Computed values

compound  system  method  Si-Ge Wiberg bond order (bond to the leaving group)  intrinsic atomic orbital charge on the central Si [e]  intrinsic atomic orbital charge on the leaving Ge [e]
second transition state (TS2) on the pathway in which OH⁻ attacks Si(OH)F$_2$-GeH$_3$ (a cluster representing SiGe) in water and breaks its Si–Ge bond  3 further explicit waters, etchant at 1 mol/L, associative path; at this point: Si-Ge breaks  ωB97M-V/SMD//B3LYP-D4  0.26  1.95  -0.33